First-principles data

According to rev-vdW-DF2, Mo((CH3)3CN)(N(CH3)2) adsorbed on Mo(110) has a minimum Mo(ads)-Mo(surf) bond distance of 2.40 Å, a smallest bond length between N of the adsorbate and Mo of the surface of 2.14 Å, a maximum C–C bond distance in the adsorbate of 1.54 Å, a d(Mo–C) in the adsorbate of 2.66 Å, a maximum Mo–N bond distance in the adsorbate of 2.17 Å and a maximum C–N bond distance in the adsorbate of 1.52 Å.